Calculated properties

compound & symmetry & case & theory & remark & result \\
\hline
the reaction Si3H8* → SiH3SiHSiH3* + H* on Ni/Si-terminated NiSi(111) precovered with 1.9 acac per nm² & - & 1.54 nm² cell, acac: acetylacetonate & rev-vdW-DF2 & this method missed its lab check on clean surfaces' barriers; any barrier to entering the layer is left out & energy of the transition state relative to the gas-phase reactant -0.51 eV \\
nitrogen vacancy near the Al$_{2}$O$_{3}$/GaN(0001) interface & - & 1.5 Å into the GaN from interface 1, the Ga face, (0001), of GaN against Al2O3 & TASK & one site in one model; the defect moves or rebonds away from this site; includes a wider rearrangement of the stack; the same calculation in HSE06 missed its lab check & transition level above valence band of GaN (+3/+1) 1.23 eV \\
adsorbed SiH$_{3}$N(CH$_{3}$)$_{2}$ on the Si-terminated (10-12) surface of TaSi$_{2}$ at a preadsorbed Si coverage of 11.8 atoms nm⁻² & - & 1.53 nm² cell & r2SCAN+rVV10//rev-vdW-DF2 & the same calculation in rev-vdW-DF2 missed its lab check on clean surfaces; an adsorbed state may be short-lived; it binds differently on the clean surface & change in adsorption energy from the clean surface (positive if weaker) 0.61 eV \\
added oxygen atom in amorphous Ta$_{50}$Si$_{20}$N$_{30}$ & - & in one cell, at the most stable site, with nearby atoms Ta 2.14, Ta 2.17, Ta 2.18, Ta 2.19 Å away, without zero-point energy & r2SCAN & not checked against measurements; a site's energy may be too low, if the glass itself settled; a most stable site has a host atom moved to another place, and a lower one may have been missed; a learned potential made the glass & solution energy at the most stable site (per atom, from triplet O2 gas) -3.53 eV \\
α-cristobalite SiO2(101) with 4.9 single silanols per nm² & - & reaction O-AlMe(OiPr)* + NH2 → O-AlMe(OCMe2)* + NH3 (hydrogen abstraction by a radical; following O-H* + AlMe2(OiPr) → O-AlMe(OiPr)* + CH4; the grafted Al is bonded to one O and one OH of the surface), 1.63 nm² cell & r2SCAN+rVV10 & not checked against measurements; other bonds change too & reaction energy (from the separated reactants to the separated products) -0.59 eV; reaction energy (from the separated reactants to the adsorbed products, before desorption) -1.74 eV; desorption energy of the gaseous product 1.15 eV \\
CHCHCCHO* + O* → CHCHCCO* + OH* on Rh(100) & - & - & RPBE//rev-vdW-DF2 & not checked against measurements & reaction energy (each species adsorbed separately) -0.17 eV \\
the reaction Al(CH3)3* + RuF5* → Al(CH3)3F* + RuF4* on Al/Ru-terminated RuAl(110) & - & - & harmonic transition-state theory on r2SCAN+rVV10//rev-vdW-DF2 & the same calculation in rev-vdW-DF2 missed its lab check on barriers; only an estimate, as no saddle converged; the slab's lower magnetic state isn't used & log10 of the forward rate constant in s⁻¹ (200 °C, per site at unit coverages) 3.5; log10 of the forward rate constant in s⁻¹ (300 °C, per site at unit coverages) 4.9; log10 of the forward rate constant in s⁻¹ (400 °C, per site at unit coverages) 5.9 \\
(1-102)-oriented fluorinated α-Al$_{2}$O$_{3}$ with 8.2 terminal F per nm² and 8.2 bridging F per nm² & - & recoil ejection of AlF from the surface, kick along the outward normal to the group AlF as a whole with ligands that it shared with its neighbours, which has 5 Al-O and 2 F-Al bonds to the surface and whose Al lies 3.19 Å below the highest atom, 1.22 nm² cell at 0 K, one trajectory after a recoil of 21.16 eV, the departing fragment being the kicked atoms with any ligands that hung on them, less any that have broken away & r2SCAN molecular dynamics & - & greatest force pulling the departing fragment back 10.47 eV/Å; rise of the departing fragment at the greatest force 0.80 Å \\
adsorbed SiHI$_{3}$ on the Ni-terminated δ-phase Ni$_{2}$Si(100) slab (lattice parameters b < a < c) with a preadsorbed Si coverage of 15.3 nm⁻² & - & 1.05 nm² cell & rev-vdW-DF2 & - & longest I-Si bond length within the adsorbate 2.47 Å; Si-H bond length within the adsorbate 1.49 Å \\
HfZrO4 & Pc & C on O's site next to Y on Zr's site, polar orthorhombic phase, Hf and Zr in alternate (001) planes, charge +2, spin 1/2, on the O site with 2 Hf and 2 Zr at a mean 2.19 Å, about C1 symmetry, nucleus: Zr with 6 O at 2.06 to 2.19 Å and 1 C at 2.34 Å, 2.34 Å from the atom with the most spin & DD-PBE0 on HSE06 geometries & - & quadrupole coupling eQVzz/h of ⁹¹Zr 26.7 MHz; net spin on the atom (in its Voronoi cell) 0.070 electrons \\
β-Si$_{3}$N$_{4}$(0001) functionalized with 6.0 NH$_{2}$ and 6.0 NH per square nanometer & - & reaction N-Zr(C5H5)(NH2)(NMe2)* + NH3 → N-Zr(C5H5)(NH2)2* + HNMe2 (co-reactant's ligand exchange; following N-H* + ZrCp(NMe2)3 → N-Zr(C5H5)(NMe2)2* + HNMe2 and then N-Zr(C5H5)(NMe2)2* + NH3 → N-Zr(C5H5)(NH2)(NMe2)* + HNMe2; the grafted Zr is bonded to one NH of the surface), 1.50 nm² cell & HSE06-D3(BJ)//r2SCAN+rVV10 & - & calculated gap of the thin slab with its surface states (before the step) 4.19 eV; highest occupied level of the slab (before the step, relative to vacuum) -5.04 eV; lowest unoccupied level of the slab (before the step, relative to vacuum) -0.85 eV; calculated gap of the thin slab with its surface states (at the transition state) 4.04 eV; calculated gap of the thin slab with its surface states (after the step, with any gaseous product gone) 4.18 eV; highest occupied level of the slab (after the step, with any gaseous product gone, relative to vacuum) -5.01 eV \\
Ruddlesden-Popper Sr5Ti4O13 with 1 Al for Ti and 1 Nb for Ti in 2 formula units & - & lowest arrangement found, stress-free, space group C2, the ideal Ruddlesden-Popper cell's axes a ≤ b & PBEsol & not checked against measurements; includes local shifts around the defects & mean polar displacement of Ti along a 0.000 Å; mean polar displacement of Ti along b 0.000 Å; mean polar displacement of Ti along c 0.006 Å; ionic polarization from formal charges 0.2 μC/cm² \\
vitreous GeSe & - & reaction Ge-Ge + HF → Ge-F + H-Ge of one molecule with one Ge-Ge bond, at one 2.5 Å bond picked for a low product, with the attacked Ge bonded to 3 Se and 1 Ge, and the leaving Ge to 4 Ge at angles of 82°, 107° and 112° to the bond, with the molecule beside it, before it reacts & r2SCAN+rVV10 & a learned potential made the glass & Bader charge of the attacked Ge 0.76 e; Bader charge of the leaving Ge 0.11 e; Bader charge of the molecule's F -0.80 e; Bader charge of the transferred H 0.65 e \\
undercoordinated C atom with three Si neighbours near the interface of 4H-SiC/SiO$_{2}$ on the polar faces of the 4H-SiC & - & 0.8 Å into the 4H-SiC from interface 2, the C face, (000-1), of 4H-SiC against SiO2, total charge 0, reaction: C• + NH3 → C-NH2 + H & r2SCAN + transition-state theory with a kT/h prefactor & one path at one site in one model; not checked against measurements & log10 of the zero-point-corrected forward rate per second (at 125 °C) -7.8; log10 of the zero-point-corrected forward rate per second (at 400 °C) 0.9; log10 of the zero-point-corrected reverse rate per second (at 125 °C) 3.3; log10 of the zero-point-corrected reverse rate per second (at 400 °C) 7.4 \\
zircon-type ZrSiO$_{4}$ & - & Zr vacancy neighboring P on the Si site, charge 0, spin 1/2, about C1 symmetry, nucleus: P with 4 O at 1.50 to 1.57 Å, part of the defect, 3.28 Å from the atom with the most spin & HSE06 & this charge is never the stable one; the isotropic part lacks core polarization & principal ³¹P hyperfine value (smallest in size) 0.63 MHz; principal ³¹P hyperfine value (middle in size) -1.49 MHz; principal ³¹P hyperfine value (largest in size) -1.66 MHz \\
a-In–Ga–Zn–O with cation ratio In:Ga:Zn = 3:2:1 & - & O atom (neighbours Ga at 1.89 Å (which has 4 O), In at 2.06 Å (5 O), In at 2.16 Å (6 O)), defect-free, quenched sample 8 & r2SCAN ΔSCF & not checked against measurements; a learned potential made the glass & core-level O 1s binding-energy shift (relative to its element's mean in the defect-free film) 0.23 eV \\
Ge DB backed by three Ge atoms near the Ge(001)/GeO$_{2}$ interface & - & 0.9 Å into the Ge from interface 1, total charge 0, reaction: Ge-Cl + H2O → Ge-OH + HCl & r2SCAN+rVV10 & one path at one site in one model; the products have a lower arrangement; not checked against measurements & reverse barrier 0.20 eV; reaction energy (final less initial state) 0.77 eV \\
the aqueous cleavage of the Si-Si bond of SiF3-SiH2CH3 (a cluster model of carbon-doped silicon) by HF & - & 3 further explicit waters, etchant at 1 mol/L, associative path & LC-ωPBE-D3(BJ)/SMD//B3LYP-D4 & this method missed its lab check & Gibbs energy barrier at 25 °C (largest rise from the reactants or any minimum reached first) 129.4 kJ/mol; log10 of the Eyring rate per bond in s⁻¹ (25 °C, 1 mol/L of etchant) -9.9 \\
monoclinic HfO$_{2}$ & - & H interstitial neighboring Y on the Hf site, charge +1, spin 1/2, about C1 symmetry, nucleus: O with 3 Hf at 2.04 to 2.16 Å, 2.71 Å from the atom with the most spin & HSE06 & - & isotropic ¹⁷O hyperfine coupling a -12.6 MHz; axial ¹⁷O hyperfine coupling b (A∥ = a + 2b) -12.6 MHz; quadrupole coupling eQVzz/h of ¹⁷O -1.41 MHz; field-gradient asymmetry η 0.69; net spin on the atom (in its Voronoi cell) 0.073 electrons; net s spin on the atom (in its PAW sphere) 0.002 electrons \\
polar Pca2₁ phase of HfO$_{2}$ with 6.25 cat.% Y and compensating vacancies on 1.56% of O sites & - & (001) film at +1% biaxial strain, one quasi-random Hf30Y2O63 cell, lowest unconstrained path found for polarization reversal in 32 formula units & HSE06 on r2SCAN+rVV10 geometries & not checked against measurements; the path passes a structure below both polar states & switching barrier 16.8 meV per formula unit \\
zinc-blende Si$_{0.5}$Ge$_{0.5}$ & - & Ni on the Si site, an ordered alloy, charge -2, spin 1, about C3v symmetry, nucleus: Si with 4 Ge at 2.37 to 2.41 Å, 3.84 Å from the atom with the most spin, mean of 3 alike & PBEsol on HSE06 geometries & not a gapped ground state in this method; the isotropic part lacks core polarization & isotropic ²⁹Si hyperfine coupling a -9.57 MHz; axial ²⁹Si hyperfine coupling b (A∥ = a + 2b) -1.67 MHz \\
polar Pca2₁ phase of ZrO$_{2}$ with 3.12 cat.% Zn and compensating vacancies on 1.56% of O sites & - & clamped to the polar phase's (111) plane at 0% biaxial strain, in its own lowest orientation, one quasi-random Zr31ZnO63 cell & r2SCAN & not checked against measurements & shortest edge of the pseudocubic cell 5.072 Å; middle edge of the pseudocubic cell 5.107 Å; longest edge of the pseudocubic cell 5.287 Å \\
4H-SiC & P63mc & Ga on Si's site next to O on C's site, 4H polytype, charge -1, on the C site with 4 Si at 1.89 Å and the Si site with 4 C at 1.89 to 1.90 Å, atom: O with 2 Si at 1.67 to 1.68 Å and 1 Ga at 2.25 Å, part of the defect & PBEsol ΔSCF on r2SCAN geometries & such values missed their lab check & core-level O 1s binding-energy shift (relative to O on C's site at charge +2) -3.00 eV \\
amorphous gallium zinc oxide with an atomic Ga:Zn ratio of 5:1 & - & Ga atom (bonded to 4 O; 3.98 Å from the defect) at interstitial H (charge -1; as a hydroxyl; nearest metals Ga at 2.3 Å, Ga at 2.4 Å, Ga at 2.4 Å, Zn at 2.7 Å and Ga at 3.1 Å) & HSE06 on r2SCAN geometries & such values missed their lab check; a learned potential made the glass; metals trap two of the electrons; includes a lasting rearrangement of the glass; the sign means little, as η is near 1 & quadrupole coupling C_Q of ⁷¹Ga 16.7 MHz \\